Computed values

## bare TiN(100), surface N atom (bonded to 5 Ti, and to Si of the adsorbate; 0.1 Å above the adsorbate-free surface's top heavy atom) beside intact adsorbed SiH2Cl2, coverage 0.86 per nm²
r2SCAN+rVV10 results
remark: at best metastable, as a reacted form is lower
smallest bonded N–Ti distance: 2.17 Å
maximum N–Ti bond length: 2.25 Å
substrate–adsorbate bond distance d(N–Si): 1.73 Å